Q: What does r2SCAN give for Nb4CrSi3 (I4/mcm) (remark: without LO-TO splitting)?
A: The top zone-centre optical mode is 470 cm^-1.

Task: estimate the r²SCAN+U+rVV10 result for VOCl (Pmmn) (remark: without LO-TO splitting).
Answer: top zone-centre optical mode 619 cm^-1

Task: estimate the r²SCAN+U result for GaVO3 (Pnma) (remark: has imaginary modes; without LO-TO splitting).
Answer: top zone-centre optical mode 688 cm^-1

Q: What does r2SCAN give for SrSnB2S6 (R-3) (remark: without LO-TO splitting)?
A: The top zone-centre optical mode is 834 cm^-1.

Task: estimate the r²SCAN+U result for Sr2VWO6 (Fm-3m) (remark: has imaginary modes; without LO-TO splitting).
Answer: top zone-centre optical mode 769 cm^-1

Task: estimate the r²SCAN+U result for Ba3Fe2RhO9 (P-3m1) (remark: without LO-TO splitting).
Answer: top zone-centre optical mode 711 cm^-1

Task: estimate the r2SCAN result for TiSi2-type RuAl2 (remark: without LO-TO splitting).
Answer: top zone-centre optical mode 476 cm^-1

Task: estimate the r²SCAN+rVV10 result for BaGe2S5 (Fd-3m) (remark: has imaginary modes; without LO-TO splitting).
Answer: top zone-centre optical mode 468 cm^-1

Q: What does r²SCAN+rVV10 give for NH4NaSO4·2H2O (P2_12_12_1) (remark: without LO-TO splitting)?
A: The top zone-centre optical mode is 3595 cm^-1.

Task: estimate the r2SCAN result for defect chalcopyrite ZnGa2S4 (I-4) (remark: without LO-TO splitting).
Answer: top zone-centre optical mode 366 cm^-1

Q: What does r2SCAN give for Cu3NbTeSe3 (R3m) (remark: without LO-TO splitting)?
A: The top zone-centre optical mode is 313 cm^-1.

Q: What does r²SCAN+rVV10 give for ordered Mg0.5Cd0.5Te (Pm) (remark: without LO-TO splitting)?
A: The top zone-centre optical mode is 273 cm^-1.